H/Ru(0001) (1 ML, fcc hollow), surface Ru atom (bonded to 2 H and 9 Ru, and to N of the adsorbate; 0.1 Å above the adsorbate-free surface's top heavy atom) beside reacted NH2 (turned into NH3 (with H from the slab, on Ru)), surface coverage 0.99 nm⁻² by PBEsol ΔSCF on r²SCAN+rVV10 geometries (remark: other products may be lower) → core-level Ru 3d5/2 binding energy (from the Fermi level, calibrated to one measured line) 279.97 eV, core-level Ru 3d5/2 binding-energy shift (relative to the substrate's own line) -0.02 eV